Q: What does DFT-r2SCAN give for a (010)-oriented surface of SrCa$_3$Zn in Cm, No. 8 (8.2 Å film)?
A: The E$_{vac}$ − E$_F$ is 2.73 eV.

Task: estimate the SG4 result for SrPtGa$_2$Si in Fmm2, No. 42.
Answer: near-Fermi-level density of states (DOS, window half-width ≈ 0.4 eV) 0.400 states/eV per atom

Task: estimate the r2SCAN+rVV10 result for neutral copper in an interstitial position (Cu$_\text{i}$) in Rb$_2$OsF$_6$ in P-3m1, No. 164 (27-atom cell) (remark: doubtful: the run may have ended in a false, metastable or unconverged electronic or spin state).
Answer: near-Fermi-level density of states (DOS, window half-width ≈ 0.4 eV) 0.332 states/eV per atom and electron spin polarization in an energy window around E$_F$ -97.75 %

Q: What does DFT-r2SCAN give for Sb substituting for Bi in CaScBi2 in R-3m (1 in 14)?
A: The substitutional energy is -0.41 eV.

Q: What does DFT-PBEsol give for a zinc substitutional on copper (Zn$_\text{Cu}$) in Zr$_2$CuTe$_4$ in I4$_1$/amd, No. 141 (1 in 4)?
A: The near-Fermi-level density of states (DOS, window half-width ≈ 0.4 eV) is 0.490 states/eV per atom.

Q: What does DFT-PBEsol give for Ba$_2$AgSbO$_6$ in I4/m, No. 87?
A: The formation energy from the elements is -1.78 eV atom⁻¹.

Q: What does SevenNet-l3i5 (machine-learned potential) give for Ge$_8$Se$_5$S$_3$ in Cm, No. 8 (remark: doubtful: it includes the strain energy of another functional's geometry)?
A: The mixing energy relative to GeS and GeSe in the P3m1 structure is 0.085 meV per atom.

Task: estimate the DFT-PBEsol result for a (010)-oriented surface of SnGe$_5$ in P2$_1$/m, No. 11 (4.1 Å film, hydrogen-capped).
Answer: excess energy per unit surface area vs. the bulk and free H$_2$ molecules 0.323 J/m^2

Task: estimate the DFT-PBEsol result for a neutral nickel antisite on the manganese site (Ni$_\text{Mn}$) in Mn$_2$CoPtNi$_8$ in P2/m, No. 10 (24-atom cell).
Answer: near-Fermi-level density of states (DOS, window half-width ≈ 0.4 eV) 1.399 states/eV per atom, electron spin polarization in an energy window around E$_F$ -25.45 %, total spin moment m$_s$ of the cell 22.62 μB and maximum local spin moment 3.044 μB

Task: estimate the DFT-r2SCAN result for a phosphorus substitutional on arsenic (P$_\text{As}$) (site 1 of 3) in In$_2$Al$_4$As$_3$Sb$_3$ in P3m1, No. 156 (1 in 9).
Answer: a 4.275 Å, cell parameter along the c axis 21.04 Å, average distance from the dopant site to its 4 nearest neighbors 2.524 Å and per-atom volume change ΔV/V$_0$ -0.548 %

Task: estimate the optB88-vdW result for a (110)-oriented surface of SnCoGe in F-43m, No. 216 (14.5 Å film).
Answer: E$_{vac}$ − E$_F$ 4.48 eV

Task: estimate the HSE06+D3(BJ) result for a neutral sulfur antisite on the selenium site (S$_\text{Se}$) (site 2 of 3) in TaW$_3$S$_2$Se$_6$ in P-6m2, No. 187 (48-atom cell).
Answer: near-Fermi-level density of states (DOS, window half-width ≈ 0.4 eV) 0.143 states/eV per atom